Calculated properties

DFT-r2SCAN predicts that substitutional Ru on the Si site at the Si-terminated CoSi2(111)/N-terminated WC-type TaN(0001) coincidence interface (one solute per 0.86 nm² of interface, lattice-matched at 7:12 surface cells with a 10.9° twist, mismatch strain of -2.2% and -2.2% taken up by TaN) (remark: not checked against measurements; an idealized interface, with no sites tried inside the TaN; a lower structure may exist; the clean interface may be only metastable; the conductor would break within itself first; the fracture surfaces are metastable) has a fracture-surface segregation energy of a substitutional solute relative to bulk CoSi2, solute on the CoSi2 side (negative if bound) of -0.80 eV.